Computed values

Measurements on bulk Si (diamond, Fd-3m) find a smallest direct gap of 3.4 eV (approximate). GW (G₀W₀@r2SCAN) gives the (311) surface of diamond cubic Si (Fd-3m) (6.6 Å film, hydrogen-capped) a theoretical minimum vertical band gap of 3.341 eV. HSE06+D3 gives a 2D sheet of ordered Zr<sub>0.5</sub>Ti<sub>0.5</sub>I<sub>2</sub> (Cm) (2L) a theoretical minimum vertical band gap of 0.503 eV. MS-B86bl gives a (11-20) surface slab of BiSrO<sub>3</sub> (~12 Å thick, indexed on the ordered crystal's axes) a theoretical minimum vertical band gap of 1.385 eV. HSE06 hybrid DFT gives Al<sub>3</sub>B<sub>2</sub>P<sub>4</sub>As (Cm) a theoretical minimum vertical band gap of 1.390 eV.